r2SCAN+rVV10 gives ordered Hf$_{0.5}$Zr$_{0.5}$NI in Pmm2, no. 25 a valence-band density-of-states effective mass of 0.69 mₑ, a hole effective density of states (Nv) at 300 K of 1.4e+19 cm^-3 and a VB1–VB2 splitting of 0.17 eV. r2SCAN+rVV10 gives Lu(HSeO3)(SeO3)·2H2O in P212121 a valence-band density-of-states effective mass of 6.7 mₑ, a hole effective density of states (Nv) at 300 K of 4.3e+20 cm^-3 and a VB1–VB2 splitting of 0.00 eV. r2SCAN+rVV10 gives Cu$_2$Se$_3$O$_6$ in P-1, no. 2 a valence-band density-of-states effective mass of 3.9 mₑ, a hole effective density of states (Nv) at 300 K of 2e+20 cm^-3 and a ΔE to next VB (same spin) of 0.00 eV. r2SCAN+rVV10 predicts that AgNaCl$_4$ in P2$_1$/c, no. 14 has a valence-band density-of-states effective mass of 4.0 mₑ, a hole effective density of states (Nv) at 300 K of 2e+20 cm^-3 and a VB1–VB2 splitting of 0.00 eV.